Q: What does r²SCAN give for In2AsSb (Pmc21)?
A: The lattice parameter along the a axis is 4.465 Å, the b is 7.743 Å, the lattice constant c is 7.354 Å, the calculated density is 5.568 g/cm^3 and the nearest-neighbor distance averaged over all atoms is 2.698 Å.

Q: What does r²SCAN give for Pb$_{2}$NiSr (Cmcm, no. 63) (at 4.5 GPa)?
A: The lattice parameter along the a axis is 4.627 Å, the b is 18.43 Å, the lattice constant c is 4.657 Å, the calculated density is 9.376 g/cm^3, the nearest-neighbor distance averaged over all atoms is 2.764 Å and the shortest center-to-vertex distance in the Sr coordination polyhedron is 3.462 Å.

Q: What does r²SCAN+D3(BJ) give for Ge$_{2}$C$_{3}$ (Imma, no. 74)?
A: The lattice parameter along the a axis is 2.566 Å, the b is 21.15 Å, the lattice constant c is 4.515 Å, the calculated density is 4.914 g/cm^3 and the nearest-neighbor distance averaged over all atoms is 1.730 Å.

Task: estimate the PBEsol result for RuCoNi2Si8 (R-3m).
Answer: lattice parameter along the a axis 3.809 Å, lattice constant c 37.95 Å, calculated density 5.243 g/cm^3, nearest-neighbor distance averaged over all atoms 2.323 Å, shortest center-to-vertex distance in the Ni coordination polyhedron 2.331 Å and distance from Ni to its farthest first-shell neighbor 2.350 Å

Task: estimate the r²SCAN result for CuPtPTe$_{2}$ (Cmc2$_{1}$, no. 36) (+1% biaxial strain in the (100) plane).
Answer: lattice parameter along the a axis 3.952 Å, b 17.51 Å, lattice constant c 6.314 Å, calculated density 8.281 g/cm^3, nearest-neighbor distance averaged over all atoms 2.493 Å and shortest center-to-vertex distance in the Te coordination polyhedron 2.502 Å

Q: What does r²SCAN give for Zn$_{2}$Cd$_{2}$S$_{3}$Te (R3m, no. 160)?
A: The lattice parameter along the a axis is 4.076 Å, the lattice constant c is 40.86 Å, the calculated density is 4.908 g/cm^3 and the nearest-neighbor distance averaged over all atoms is 2.441 Å.

Q: What does r²SCAN give for BeNaKGeCl$_{6}$ (R3, no. 146)?
A: The lattice parameter along the a axis is 6.754 Å, the lattice constant c is 21.27 Å, the calculated density is 2.113 g/cm^3 and the nearest-neighbor distance averaged over all atoms is 2.305 Å.

Q: What does r²SCAN give for Al$_{3}$Co$_{4}$Nb (I4/mmm, no. 139) (-1% biaxial strain in the (001) plane)?
A: The lattice parameter along the a axis is 4.061 Å, the lattice constant c is 11.71 Å, the calculated density is 7.043 g/cm^3, the nearest-neighbor distance averaged over all atoms is 2.484 Å, the shortest center-to-vertex distance in the Nb coordination polyhedron is 2.520 Å and the distance from Nb to its farthest first-shell neighbor is 2.520 Å.

Task: estimate the r²SCAN result for ZrHf$_{5}$Se$_{8}$ (P1, no. 1).
Answer: lattice parameter along the a axis 7.279 Å, b 7.347 Å, lattice constant c 7.427 Å, calculated density 8.716 g/cm^3, nearest-neighbor distance averaged over all atoms 2.668 Å and shortest center-to-vertex distance in the Se coordination polyhedron 2.632 Å

Q: What does r²SCAN give for Ti2Mo5 (C2/m)?
A: The lattice parameter along the a axis is 10.04 Å, the b is 3.145 Å, the lattice constant c is 7.006 Å, the calculated density is 8.721 g/cm^3, the nearest-neighbor distance averaged over all atoms is 2.688 Å and the cell angle beta (conventional cell) is 97.87 deg.

Task: estimate the r²SCAN result for ZnAuLaAs$_{2}$ (P3m1, no. 156).
Answer: lattice parameter along the a axis 4.344 Å, lattice constant c 6.979 Å, calculated density 8.022 g/cm^3 and nearest-neighbor distance averaged over all atoms 2.668 Å

Q: What does HSE06 give for Si2Ge3 (R3m) (at 1.5 GPa)?
A: The lattice parameter along the a axis is 3.918 Å, the lattice constant c is 47.92 Å, the calculated density is 4.285 g/cm^3, the nearest-neighbor distance averaged over all atoms is 2.384 Å, the shortest center-to-vertex distance in the Ge coordination polyhedron is 2.388 Å and the distance from Ge to its farthest first-shell neighbor is 2.444 Å.

Task: estimate the r²SCAN result for RuSrO$_{3}$ (P6$_{3}$mc, no. 186).
Answer: lattice parameter along the a axis 5.554 Å, lattice constant c 5.076 Å, calculated density 5.796 g/cm^3, nearest-neighbor distance averaged over all atoms 2.095 Å, shortest center-to-vertex distance in the Ru coordination polyhedron 1.979 Å and distance from Ru to its farthest first-shell neighbor 2.002 Å
As measured, RuSrO3 (orthorhombic perovskite, Pnma) has a density of 6518 kg/m³, or 6.518 g/cm³.

Task: estimate the PBEsol result for Co$_{3}$Ni (P4/mmm, no. 123) (remark: doubtful).
Answer: lattice parameter along the a axis 2.877 Å and lattice constant c 10.22 Å

Q: What does PBEsol give for InAlP2 (P-4m2) (+2% uniaxial strain along [001])?
A: The lattice parameter along the a axis is 3.980 Å, the lattice constant c is 5.782 Å, the calculated density is 3.694 g/cm^3, the nearest-neighbor distance averaged over all atoms is 2.426 Å, the shortest center-to-vertex distance in the P coordination polyhedron is 2.390 Å and the distance from P to its farthest first-shell neighbor is 2.534 Å.

Task: estimate the r²SCAN+rVV10 result for ReTe2 (P63/mmc).
Answer: lattice parameter along the a axis 3.687 Å, lattice constant c 13.46 Å, calculated density 9.250 g/cm^3 and nearest-neighbor distance averaged over all atoms 2.691 Å
Measurements on ReTe2 (orthorhombic, Pbca) find a density of 9.712 g/cm³ (X-ray density).